Calculated properties

Calculations on Cd3Sc3Sb3SeS2 (No. 8) with PBE0 yield a mean atomic volume of 31.0 Å^3/atom.
Calculations on FePt3B2 (No. 42) with AM05 (remark: doubtful: it includes the strain energy of another functional's geometry) yield an E_f of -0.05 eV/atom.